First-principles data

Within G0W0@HSE06 with spin-orbit coupling, Sb3Te2S (P-3m1) is found to have an E_inv (G0W0, negative for inverted bands) of -0.36 eV and a class margin from G₀W₀ quasiparticle energies of 0.36 eV.